1. NaZn4As3 in R-3m, (10-14) surface: r2SCAN meta-GGA (remark: on (10−14), O next to Zn, H to As) ΔE‡_diss(H2O*, r²SCAN) 1.07 eV, r2SCAN H2O(g) dissociative chemisorption barrier 0.49 eV, r²SCAN co-adsorption energy of adjacent H2O fragments 0.18 eV, H2O dissociation TS energy (r2SCAN) 0.488 eV
2. Zr4Ni2N(111) surface in No. 227: r2SCAN meta-GGA (remark: on the ZrNi side of (111), O next to Zr, H to Ni and Zr) ΔE‡_diss(H2O*, r²SCAN) 0.22 eV, r²SCAN co-adsorption energy of adjacent H2O fragments -2.35 eV, H2O dissociation TS energy (r2SCAN) -0.976 eV
3. epsilon-Cu15Si4(111) surface: r2SCAN meta-GGA (remark: on the Cu side of (111), next to Cu) ΔE‡_diss(H2O*, r²SCAN) 1.10 eV, r2SCAN H2O(g) dissociative chemisorption barrier 0.47 eV, r²SCAN co-adsorption energy of adjacent H2O fragments -0.86 eV, H2O dissociation TS energy (r2SCAN) 0.466 eV
4. WCoB(210) surface in No. 62: r2SCAN meta-GGA (remark: on (210), O next to W, H to B, Co and W) ΔE‡_diss(H2O*, r²SCAN) 0.69 eV, H2O dissociation TS energy (r2SCAN) -0.369 eV